Computed values

formula	space group	case	theory	remark	result
Sr3MgIn2 intermetallic	P4/mmm, tetragonal	(110)-oriented surface, slab thickness = 5.7 Å	N12	doubtful: it includes the strain energy of another functional's geometry	surface formation energy 0.6 J/m²
Ag12Sn3Sb (silver tin antimonide)	Fmm2, orthorhombic	-	GAM	-	theoretical electronic band gap 0.0 eV
Co2AuCuSn4 intermetallic	P-3m1, trigonal	(10-10)-oriented surface, slab thickness = 10.5 Å	r²SCAN	-	workfunction 4.4 eV
Ba3ScNb2O9 (barium scandium niobium oxide)	P-3m1, trigonal	neutral Ba vacancy (site 2 of 2), 45-atom supercell	AM05	doubtful: the average over energy may be far from the value at the Fermi level itself, and can even change the other way	near-Fermi-level density of states (DOS, window half-width ≈ 0.4 eV) 0.150 states/eV per atom